Simulation summary

At the LDA level, LiAg (space group R-3m) shows a density of states within about 0.4 eV of the Fermi level of 0.276 states/eV per atom.